First-principles data

| Compound | Symmetry | Functional | Result |
|---|---|---|---|
| beryllium arsenide | I4̄2d, No. 122 | r2SCAN with spin-orbit coupling | r²SCAN spin-splitting energy ΔE at the CBM 0.000 meV; α_R (CBM, r2SCAN) 0.00 eV Å; valley splitting at the valence band maximum (r2SCAN) 0.000 meV |
| NaCu2SbS4 | I-42m | DFT-r2SCAN | D_calc 3.84 g/cc; signed distance to the hull of all other phases (positive above) 58 meV per atom; cohesive energy per atom 3.39 eV per atom |
| intermetallic Ac₃Ga | Cmcm, No. 63 | DFT-PBE | D_calc 8.14 g/cc; signed distance to the hull of all other phases (positive above) 49 meV per atom; cohesive energy per atom 3.63 eV per atom; electronic density of states at the Fermi level N(E_F) 1.62 per eV per atom |
| vanadium rhenium oxide (VReO₆) | P1, No. 1 | r2SCANh | V/N 13 Å³/atom |
| SrCdZnO3 | Cc | DFT-PBEsol | heat of formation -1.8 eV per atom |
| BiSbO₃ | Pna2₁, No. 33 | DFT-PBEsol | calculated bandgap 2.2 eV |
| Cd₄AsSe₂Cl | Pmn2₁, No. 31 | DFT-r2SCAN | electron effective mass in the lightest direction 0.12 m_0; largest principal value of the conduction-band effective mass tensor 0.13 m_0; electron effective mass for density of states calculations 0.12 m_0; energy of the next band above the CBM at the same k-point, relative to the CBM 1.50 eV; smallest splitting between the lowest and next conduction bands near the conduction band minimum 1.40 eV; abs(E_c↑ − E_c↓) 0.00 eV |
| NbP₅O₁₅ | C2, No. 5 | DFT-r2SCAN | high-frequency dielectric constant 2.86; frequency of the lowest-lying optical mode -8 cm-1; highest optical phonon frequency for q → 0 including the nonanalytic term 1379 cm-1 |
| TlTh2Te6 | Immm | r2SCAN+rVV10 | magnetization M 0.0 μ_B/atom |
| sodium barium zirconium sulfide (Na₂BaZrS₄) | I4̄2d, No. 122 | DFT-HSE06 | calculated smallest valence-to-conduction band separation at the same k-point 3.68 eV |
| intermetallic BaAu₂Bi₂ | Cmmm, No. 65 | DFT-PBE | D_calc 10.70 g/cc; signed distance to the hull of all other phases (positive above) 125 meV per atom; cohesive energy per atom 3.02 eV per atom; electronic density of states at the Fermi level N(E_F) 0.49 per eV per atom |
| thorium telluride (ThTe₅) | P4/nmm, No. 129 | r2SCAN+rVV10 | V/N 33 Å³/atom |